Calculated properties

crystal; symmetry; system; theory; remark; result
C10H7Cl2NO3S; P-1; -; r²SCAN+D3(BJ); -; volume per atom 12 Å³ per atom
Ta2Co3NiSi4; C222; -; MS1; doubtful: it includes the strain energy of another functional's geometry; formation energy from the elements -0.4 eV/atom
Ga2AlPSe3; Cm; -; PET-MAD-S 1.6 (machine-learned potential); without LO-TO splitting; top zone-centre optical mode 418 1/cm
PbCd5Se4Te2; P3m1; -; SG4; -; CBM effective mass 0.17 m_e
Co7Sn; Fm-3m; +2.4% uniaxial strain along [110], other dimensions held; PBEsol; -; "density of states within about 0.2 eV of the Fermi energy 1.358 states/eV per atom; degree of spin polarisation around EF -69.04 %; maximum atom-resolved spin moment 1.705 μ_B; magneto-crystalline anisotropy energy per atom (positive values indicate an easy axis) -0.003 meV per atom; MCA energy density (+ easy axis, − easy plane) -0.047 MJ/m³; element-resolved orbital moment for the most magnetic element 0.075 μ_B"
Sc4Ru; R-3m; -; LDA; -; density of states within about 0.2 eV of the Fermi energy 1.171 states/eV per atom
Sc2SbTe; R-3m; -; GAM; -; formation energy from the elements -0.5 eV/atom
CoNi3Pt4; I4/mmm; -; r2SCAN; doubtful: it includes the strain energy of another functional's geometry; formation energy from the elements -0.1 eV/atom
In2Ga2NSb3; R-3m; -; PBEsol; -; volume per atom 21 Å³ per atom
Ba3SiS4O; R3m; at 1.5 GPa; r2SCAN; -; volume per atom 27 Å³ per atom
BAl4P4As; I-4; -; DD-r²SCANH; -; calculated smallest direct gap 2.639 eV
MgSc2SnO6; R3; -; r2SCAN; -; lowest ω_opt(Γ) (< 0 if imaginary) 194.9 1/cm